Computed values

formula  space group  case  method  result
MgZn2WO6  R3  neutral Mg vacancy, 40-atom cell  r²SCAN  net spin moment of the cell 2 μB; largest spin moment on one atom 0.243 μB
Sc₄Rh₂CuZn  R3̄m  v_Zn× defect, supercell size: 32 atoms  GGA-PBEsol  density of states within about 0.4 eV of the Fermi level 0.681 states/eV per atom
GaBiO4  Cmmm  N substituting for O (next to 1 Bi and 2 Ga), 1 in 16  GGA-PBEsol  substitution energy 4.29 eV
Ag₄Zn₈Ga  Pmm2  -  r2SCAN+SOC  energy of formation 0.01 eV per atom
RhNiCu₂Al₄  Amm2  v_Rh× defect, 32-atom supercell, elemental reference states  MACE-MPA-0 (machine-learned potential)  defect formation energy 2.14 eV
Cd₃ZnSe₃Te (010) surface  Cm  10.7 Å slab  HSE06  mean distance to the nearest neighbour 2.562 Å; distance between the film's outermost nuclei 9.375 Å; shortest distance between two atoms 2.398 Å
Pb₃CdSSe₃  Imm2  -  HSE06  calculated band gap 1.34 eV
CaMg₅Ag₂ (100) surface  Immm  7.2 Å slab  HSE06  calculated band gap 0.00 eV